DFT results

When a Pm dopant on a Ga site in Ga₂SiSe (I4̄2d) is calculated with HSE (remark: 4f levels left out), the (2+/0) charge transition level above the VBM is 0.43 eV and the (2+/0) charge transition level below the CBM is 1.33 eV.

We ran r²SCAN on a P–vacancy defect pair (P_Si–V_O) in zirconium silicate (I4₁/amd) and found that its (3+/+) charge transition level above the VBM is 1.50 eV, its (+/0) charge transition level above the VBM is 4.55 eV, its (0/-) charge transition level above the VBM is 4.80 eV and its (-/3-) charge transition level above the VBM is 4.77 eV.

We ran r²SCAN on an In–vacancy defect pair (In_Ga–V_Ga) in gallium nitride (remark: In_Ga–v_Ga(+1) can rearrange into a lower defect; In_Ga–v_Ga can rearrange into a lower defect) and found that its (+/0) charge transition level above the VBM is 0.02 eV.

When O vacancy in C18H6F6N2O4 (P21/c) (site 4e at 0.18 0.66 0.31) is calculated with DD-RSH-CAM, the (0/-) charge transition level above the VBM is 3.68 eV and the (0/-) charge transition level below the CBM is 1.11 eV.

We ran r²SCAN on a Ca–S defect pair (Ca_Hf–S_O) in monoclinic hafnium oxide and found that its (2+/0) charge transition level above the VBM is 1.15 eV and its (0/2-) charge transition level above the VBM is 1.89 eV.

We ran r²SCAN+rVV10 with HSE06 band edges on a native Rb interstitial in hexagonal rubidium antimonide (P6₃/mmc) and found that its (+/0) charge transition level above the VBM is 0.63 eV and its (+/0) charge transition level below the CBM is 0.02 eV.

We ran r²SCAN with HSE06 band edges on an Al dopant on a Sn site in pyrochlore lutetium stannate (remark: further charges may be stable) and found that its (0/-) charge transition level above the VBM is 0.96 eV and its (0/-) charge transition level below the CBM is 3.46 eV.

We ran DD-RSH-CAM on a Te vacancy in Ba₄In₂Te₂Se₅ (P4/mbm) (remark: further charges may be stable) and found that its (2+/0) charge transition level above the VBM is 0.94 eV, its (2+/0) charge transition level below the CBM is 2.14 eV, its (0/-) charge transition level above the VBM is 2.34 eV, its (0/-) charge transition level below the CBM is 0.74 eV, its (-/2-) charge transition level above the VBM is 2.35 eV and its (-/2-) charge transition level below the CBM is 0.73 eV.

We ran r²SCAN with HSE06 band edges on a Gd dopant on an Y site in weberite-type Y₃TaO₇ (C222₁) (Wyckoff site 4a, x = -0.03, y = 0, z = 0) (remark: Its formation energy is below zero at every Fermi level, so either the crystal takes up this defect in bulk, or a competing phase that would limit it isn't listed, or that is only the error of Gd's chemical potential; 4f levels left out) and found that its (0/2-) charge transition level above the VBM is 4.26 eV and its (0/2-) charge transition level below the CBM is 0.89 eV.

When Cr on Zr's site in HfZrO4 (Cmmm) is calculated with r²SCAN with HSE06 band edges, the (-/2-) charge transition level above the VBM is 4.70 eV and the (-/2-) charge transition level below the CBM is 0.60 eV.

When interstitial O in CaMg3(CO3)4 (R32) is calculated with HSE (remark: further charges may be stable), the (0/-) charge transition level above the VBM is 2.60 eV, the (0/-) charge transition level below the CBM is 4.43 eV, the (-/2-) charge transition level above the VBM is 3.18 eV and the (-/2-) charge transition level below the CBM is 3.85 eV.

We ran HSE on a Hf–Mg defect pair (Hf_Si–Mg_Si) in alpha-quartz silica (remark: the host may rearrange around Hf_Si–Mg_Si(0)) and found that its (0/-) charge transition level above the VBM is 3.57 eV and its (0/-) charge transition level below the CBM is 4.21 eV.

When a Li dopant on a Be site in ordered BeSiAs₀.₅P₁.₅ (C2) is calculated with r²SCAN with HSE06 band edges, the (0/-) charge transition level above the VBM is 0.06 eV and the (0/-) charge transition level below the CBM is 1.62 eV.

We ran r²SCAN with HSE06 band edges on an Al dopant on a Hf site in hafnium oxysulfide (P2₁3) (remark: further charges may be stable) and found that its (0/-) charge transition level above the VBM is 0.83 eV and its (0/-) charge transition level below the CBM is 3.19 eV.

We ran HSE on Si on B's site in MgSn(BO3)2 (R-3) and found that its (+/0) charge transition level above the VBM is 4.53 eV, its (+/0) charge transition level below the CBM is 1.31 eV, its (0/-) charge transition level above the VBM is 5.46 eV and its (0/-) charge transition level below the CBM is 0.38 eV.

We ran r²SCAN on an As–vacancy defect pair (As_B–V_B) in cubic boron arsenide and found that its (+/0) charge transition level above the VBM is 0.05 eV and its (0/-) charge transition level above the VBM is 0.53 eV.

When a H interstitial defect in ordered In₀.₂₅Al₀.₇₅P (P4̄3m) is calculated with HSE, the (+/-) charge transition level above the VBM is 1.41 eV and the (+/-) charge transition level below the CBM is 1.00 eV.

When H vacancy in Cs3B6H12Se4Br (P63mc) (site 6c at 0.43 0.57 0.8) is calculated with DD-RSH-CAM, the (+/0) charge transition level above the VBM is 3.32 eV, the (+/0) charge transition level below the CBM is 3.82 eV, the (0/-) charge transition level above the VBM is 5.24 eV and the (0/-) charge transition level below the CBM is 1.89 eV.

We ran r²SCAN+rVV10 with HSE06 band edges on a H interstitial defect in strontium yttrium aluminum telluride (Sr₂YAlTe₅) (Cmc2₁) and found that its (+/-) charge transition level above the VBM is 0.79 eV and its (+/-) charge transition level below the CBM is 0.98 eV.

We ran HSE on Ge on P's site in hexagonal Li3P (P63/mmc) and found that its (+/0) charge transition level above the VBM is 0.18 eV, its (+/0) charge transition level below the CBM is 1.12 eV, its (0/-) charge transition level above the VBM is 0.74 eV and its (0/-) charge transition level below the CBM is 0.57 eV.

We ran DD-RSH-CAM on a Mg dopant on an In site in WZ indium arsenide and found that its (0/-) charge transition level above the VBM is 0.04 eV and its (0/-) charge transition level below the CBM is 0.52 eV.

We ran HSE on Ni on In's site in BaIn2O4 (P21/m) (site 2e at 0.84 0.25 0.89) and found that its (+/0) charge transition level above the VBM is 0.85 eV, its (+/0) charge transition level below the CBM is 2.85 eV, its (0/-) charge transition level above the VBM is 1.65 eV and its (0/-) charge transition level below the CBM is 2.06 eV.

When a Zn–H defect pair (Zn_Sn–Hᵢ) in rutile tin dioxide (P4₂/mnm) is calculated with r²SCAN, the (0/-) charge transition level above the VBM is 0.30 eV.

When a native O interstitial in lithium tantalum oxide (LiTa₃O₈) (C2/c) is calculated with HSE, the (0/2-) charge transition level above the VBM is 2.52 eV and the (0/2-) charge transition level below the CBM is 2.42 eV.